DFT results

DFT-HSE06 predicts that LaFe₂Si in P6₃/mmc, hexagonal (remark: doubtful: the cell isn't fully relaxed) has a net spin moment of 1.25 μB per atom.
DFT-HSE06 predicts that Mg₄Ag₂Au₄InHg in P2/m, monoclinic has a DOS near EF (about ±0.4 eV) of 0.222 states/eV per atom.
GW (G₀W₀@r2SCAN) gives Mg₂CdZnO₄ in P3m1, trigonal (+2.4% biaxial strain in the (0001) plane) a calculated smallest direct gap of 2.341 eV.
DFT-r2SCAN predicts that Mg₃Zn₄Si₂ in P6̄2m, hexagonal has a DOS near EF (about ±0.2 eV) of 0.344 states/eV per atom.
DFT-r2SCAN predicts that Mg₂Ni₂Si₃ in C2/m, monoclinic has a DOS near EF (about ±0.2 eV) of 0.279 states/eV per atom.
GLLB-SC predicts that AlGaTeSSe in Pc, monoclinic has an orientationally averaged effective hole mass (harmonic average) of 0.584 m₀.
DD-r2SCANH predicts that AgH₂OCl in Pmma, orthorhombic (-2% biaxial strain in the (001) plane) has a calculated smallest direct gap of 4.311 eV and a median energy of optical transitions of 11.94 eV.
DFT-r2SCAN gives Fe7Pt3PdNi3 in P4mm (on the lattice of Fe7Co3PdNi3) (remark: doubtful: it relaxed to a cell whose proportions differ from the given one's by over 8%) a DOS near EF (about ±0.4 eV) of 0.846 states/eV per atom, a spin polarization around the Fermi energy of -72.14 %, a VRH shear modulus G of 59.00 GPa, a Young's modulus E in the Hill approximation of 165.6 GPa, an elastic stiffness constant C11 of 347.4 GPa and an elastic stiffness constant C12 of 219.9 GPa.
HSE06+D3 predicts that AgCN in R3m, rhombohedral has an electron effective mass m* of 0.66 m₀.
RPA@r2SCAN predicts that ZnAlNSe in R3m, rhombohedral has an E_f of -0.75 eV atom⁻¹.
r2SCAN+rVV10 predicts that GePbC₂ in P3m1, trigonal has a unit-cell parameter a of 3.287 Å, a lattice constant c of 26.03 Å, a crystallographic density Dx of 8.288 g/cm^3 and an average nearest-neighbor distance of 2.004 Å.
DFT-HSE06 predicts that Ti₃VCrN₅ in R3m, rhombohedral (remark: doubtful) has an atomic volume of 9.2 A^3/atom.
HSE06+D3(BJ) gives FePtSe in P-3m1 a calculated band gap of 0.00 eV.
PET-MAD-S 1.6+D3(BJ) (machine-learned potential) gives ScAg₂SbS₄ in P2/m, monoclinic an E_f of -0.88 eV atom⁻¹.
DFT-PBEsol gives Y₂Co₅Sb₂ in P4/mmm, tetragonal a bulk modulus of 118 GPa.
DFT-r2SCAN predicts that BaW₂O₆ in P3̄1m, trigonal has a spectral reflectance at 589 nm of 5.150 %, an index of refraction at 589 nm of 1.587, an extinction coefficient κ (λ = 589 nm) of 0.019, an index of refraction at 193 nm of 1.687 and an extinction coefficient κ (λ = 193 nm) of 0.927.
PET-OMat-S (machine-learned potential) gives AuAgSn4 in P4/mmm an E_f of -0.05 eV atom⁻¹.
DFT-HSE06 predicts that HfMnCoSn in F-43m has a calculated smallest direct gap of 1.385 eV, a VRH shear modulus G of 127.6 GPa, a Young's modulus E in the Hill approximation of 312.0 GPa, an elastic stiffness constant C11 of 351.2 GPa, an elastic stiffness constant C12 of 105.9 GPa and an elastic stiffness constant C44 of 131.0 GPa.
SevenNet-l3i5 (machine-learned potential) predicts that Sc₃RuIr₂Ga₃ in P6̄2m, hexagonal has a bulk modulus of 140 GPa.
rVV10 gives SnFBr in P2₁/m, monoclinic a VRH shear modulus G of 7.42 GPa, a Young's modulus E in the Hill approximation of 19.88 GPa and a ν_VRH of 0.339.
As measured, unstrained Bi2Te2Se (R-3m) has a band gap of 0.3 eV. DD-r2SCANH predicts that tetradymite-type Bi2Te2Se in R-3m (+1.5% uniaxial strain along [1-100]) has a calculated band gap of 0.57 eV.
DFT-PBEsol predicts that Hf₆AlGaN in F4̄3m, cubic (on the lattice of Hf6InGaN) has a DOS near EF (about ±0.2 eV) of 0.890 states/eV per atom.
DFT-r2SCAN gives Ti4PtGa in I422 (+1.6% biaxial strain in the (110) plane) a calculated band gap of 0.00 eV.
DFT-r2SCAN gives PbPdSe₂O₆ in C2/c, monoclinic an E_f of -0.94 eV atom⁻¹.